Calculated properties

1. WO₂ (tungsten oxide) (space group #194), temperature: 300: r²SCAN+rVV10 lattice thermal conductivity κL in the c direction at 300 K from the phonon BTE with the r2SCAN functional 3.03 W m⁻¹ K⁻¹
2. InBr₃ (indium bromide) (space group #166), temperature: 300: r2SCAN lattice thermal conductivity κL in the c direction at 300 K from the phonon BTE with the r2SCAN functional 0.44 W m⁻¹ K⁻¹
3. β-KSiH3 (space group Pnma), temperature: 300: r2SCAN lattice thermal conductivity κL in the c direction at 300 K from the phonon BTE with the r2SCAN functional 1.47 W m⁻¹ K⁻¹
4. CaGa₂N₂ (calcium gallium nitride) (space group #166), temperature: 300: r2SCAN lattice thermal conductivity κL in the c direction at 300 K from the phonon BTE with the r2SCAN functional 20.67 W m⁻¹ K⁻¹
5. BeGe₂O₅ (space group #58), temperature: 300: r2SCAN lattice thermal conductivity κL in the c direction at 300 K from the phonon BTE with the r2SCAN functional 20.86 W m⁻¹ K⁻¹
6. BeGa₂SnN₄ (beryllium gallium tin nitride) (space group #121), temperature: 300: r²SCAN+rVV10 lattice thermal conductivity κL in the c direction at 300 K from the phonon BTE with the r2SCAN functional 45.67 W m⁻¹ K⁻¹, increase in lattice thermal conductivity on isotopic purification at 300 K (dispersion-corrected r2SCAN) 11.5 %
7. SiTeS (space group #24), temperature: 300: r²SCAN+rVV10 lattice thermal conductivity κL in the c direction at 300 K from the phonon BTE with the r2SCAN functional 4.82 W m⁻¹ K⁻¹
8. GeSiTe₃ (space group #148), temperature: 300: r²SCAN+rVV10 lattice thermal conductivity κL in the c direction at 300 K from the phonon BTE with the r2SCAN functional 0.46 W m⁻¹ K⁻¹
9. MgHg₃As₁₆ (magnesium mercury arsenide) (space group #1), temperature: 300: r2SCAN lattice thermal conductivity κL in the c direction at 300 K from the phonon BTE with the r2SCAN functional 0.56 W m⁻¹ K⁻¹
10. Tl₂GaTi(AsO₄)₃ (space group #198), temperature: 300: r2SCAN lattice thermal conductivity κL in the c direction at 300 K from the phonon BTE with the r2SCAN functional 0.99 W m⁻¹ K⁻¹
11. Se₅S (space group #5), temperature: 300: r²SCAN+rVV10 lattice thermal conductivity κL in the c direction at 300 K from the phonon BTE with the r2SCAN functional 2.97 W m⁻¹ K⁻¹
12. AlSiS (space group R-3m), temperature: 300: r²SCAN+D4 lattice thermal conductivity κL in the c direction at 300 K from the phonon BTE with the r2SCAN functional 3.42 W m⁻¹ K⁻¹